Compound & Case & Functional & Remark & Result \\
\hline
substitutional Ag at a lattice site 0.7 Å below the stepped Rh(211) surface & - & BEEF-vdW on rescaled rev-vdW-DF2 geometries & the same calculation in rev-vdW-DF2 missed its lab check on pure metals & E_sub (Ag replacing Rh, solid Ag and Rh as references) 0.09 eV; impurity segregation energy, E(this site) − E(same site type 4.5 Å deep) -1.06 eV \\
amorphous In-Ga mixed oxide with a molar In-to-Ga ratio of 1:1 & Ga atom (bonded to 6 O; 3.69 Å from the defect) at interstitial H (charge -1; as a hydroxyl; nearest metals Ga at 2.4 Å, Ga at 2.5 Å, Ga at 2.5 Å, Ga at 2.8 Å and In at 2.9 Å) & HSE06 on r2SCAN geometries & such values missed their lab check; a learned potential made the glass; it may ionize in a larger cell; metals trap two of the electrons, and in HSE06 such forms are almost never as stable as charge +1; includes a lasting rearrangement of the glass & quadrupole interaction constant C_Q of the ⁷¹Ga nucleus -10.3 MHz \\
an isolated pair of neutral Be and Xe atoms & lowest electronic state found, relative to the separate atoms & scalar-relativistic Hartree-Fock & not checked against measurements & potential energy of interaction with the atoms 1.5 Å apart 11.75 eV; potential energy of interaction with the atoms 1.6 Å apart 8.573 eV; potential energy of interaction with the atoms 1.8 Å apart 4.873 eV; potential energy of interaction with the atoms 2 Å apart 3.163 eV; potential energy of interaction with the atoms 2.2 Å apart 2.155 eV; potential energy of interaction with the atoms 2.4 Å apart 1.496 eV \\
clean (-111) face of ZrO2 in the monoclinic phase & surface Zr atom (bonded to 6 O, and to N of the adsorbate; 1.0 Å below the adsorbate-free surface's top heavy atom) beside intact adsorbed SiMe2(NMe2)2, 0.75 nm⁻² coverage & PBEsol ΔSCF on r2SCAN+rVV10 geometries & its lab check passed, but had no case like this; its calibration, in a metal, may not carry over; less sure for a transition metal in a compound & Zr 3d5/2 core-level binding energy (CLBE, from the surface's pre-adsorption vacuum level, aligned to one measured peak) 186.56 eV \\
H at an interstitial site in amorphous In-Ga-Zn oxide (In:Ga:Zn = 3:1:1 at. ratio) & 168-atom cell, configuration 6 & r2SCAN + transition-state theory & a learned potential made the glass; not checked against measurements & H/D diffusivity ratio, DH/DD, at 100 °C 3.9; H/D diffusivity ratio, DH/DD, at 200 °C 2.6; H/D diffusivity ratio, DH/DD, at 300 °C 2.1; H/D diffusivity ratio, DH/DD, at 400 °C 1.9 \\
the aqueous cleavage of the Ti-O bond of Ti(OH)3-OSi(OH)3 (a cluster model of a silicate of Ti) by HF & 3 further explicit waters, etchant at 1 mol/L, a path on which the metal first binds the new group & ωB97M-V/SMD//B3LYP-D4 & this method missed its lab check; includes the metal's uptake of water; the metal may hold too few waters; forms with a further bridge, which can be much lower, were left out & ΔGPC relative to isolated reactants (T = 25 °C) -2.8 kJ mol⁻¹ \\
reaction Ru(C6H6)(chd)(g) + 3 [AlH(CH3)2]2(g) → RuAl6(s) + 2 C6H6(g) + 1/2 H2(g) + 5 CH3(g) + 7 CH4(g) & chd: 1,3-cyclohexadiene & ωB97M(2) with measured sublimation enthalpies and rev-vdW-DF2's formation energy of the solid & the same calculation in ωB97M-V missed its lab check & reaction enthalpy ΔH at T = 298 K 4.03 eV \\
amorphous In-Zn oxide (In:Zn = 1:1) & In atom (bonded to 5 O and 1 H; to 6 O without the defect; 2.03 Å from the defect) at an O vacancy holding one H (charge -1; as H on metal; the missing O was bonded to 2 In and 1 Zn; nearest metals In at 1.9 Å, Zn at 2.1 Å, In at 2.2 Å, In at 3.2 Å and Zn at 3.6 Å) & r2SCAN & such values missed their lab check, which had only other elements; a learned potential made the glass; the structure isn't a minimum in HSE06; it may ionize in a larger cell; metals trap two of the electrons, and in HSE06 such forms are almost never as stable as charge +1 & indium-115 quadrupolar coupling C_Q 153 MHz; quadrupolar asymmetry parameter ηQ 0.14 \\